r²SCAN+rVV10 gives NaReO4 (P21/c) a calculated energy gap of 4.7 eV.
DD-r²SCANH with spin-orbit coupling predicts that Ca2GaSbS5 (Pnma) has a calculated energy gap of 2.8 eV.
HSE06 gives Hf3SiO8 (I-42m) a calculated energy gap of 6.3 eV.
HSE06 with spin-orbit coupling gives sodium silver arsenide (Na2AgAs) (Cmcm, #63) a calculated energy gap of 1.2 eV.
HSE06 predicts that potassium barium tantalum oxide (K2BaTa2O7) (I4/mmm, #139) has a calculated energy gap of 3.6 eV.
r²SCAN+U gives strontium cerium oxide (Sr2CeO4) (Pbam, #55) a calculated energy gap of 2.5 eV.
r²SCAN gives CsLi2(OH)3 (P21/m) a calculated energy gap of 5.1 eV.
GW (G₀W₀@r²SCAN) gives Na2GeTe4 (P21/c, #14) (start: r²SCAN) a calculated energy gap of 1.6 eV.